Simulation summary

Task: estimate the r2SCAN+rVV10 result for the reaction Si-O + H2 → Si-H + H-O of one molecule with one Si-O bond in amorphous SiO2 of ordinary density, built by bond switching (at one 1.62 Å bond picked for a low transition state, with the attacked Si bonded to 4 O, and the leaving O to 2 Si at an angle of 122° to the bond, with the molecule beside it, before it reacts) (remark: the glass is a bond-switching model).
Answer: Bader charge on Si at the site of attack 3.26 e, leaving O Bader charge -1.61 e, Bader charge of the molecule's attacking hydrogen 0.00 e and Bader charge of the transferred hydrogen 0.01 e

Q: What does r2SCAN give for substitutional Mo on the Al site at the Σ3 (111)[1-10] symmetric tilt grain boundary of CsCl-type IrAl (replacing Al at the most open boundary site, coverage of one solute atom per 0.62 nm²) (remark: not checked against measurements)?
A: The solute binding energy relative to a substitutional site in bulk IrAl, negative if bound is -2.37 eV.

Q: What does r2SCAN with HSE06 band edges give for a W_i center in rhombohedral LaAlO3 (at the chemical-potential limit giving the lowest formation energy, Δμ(W) = 0 eV (elemental reference)) (remark: a lower state may be missing; not checked against measurements)?
A: The charge-state +3 formation energy (EF at the VB maximum) is 1.16 eV, the charge-state +2 formation energy (EF at the VB maximum) is 3.78 eV, the charge-state +1 formation energy (EF at the VB maximum) is 7.36 eV, the charge-state 0 formation energy (EF at the VB maximum) is 11.41 eV, the charge-state -1 formation energy (EF at the VB maximum) is 15.98 eV and the charge-state -2 formation energy (EF at the VB maximum) is 21.44 eV.

Q: What does r2SCAN give for C_N-N_O in sinoite (Si2N2O) (charge +2, atom: N with 1 C at 1.34 Å and 2 Si at 1.76 to 1.86 Å, part of the defect)?
A: The net Bader charge on N in the ground state is -1.66 e.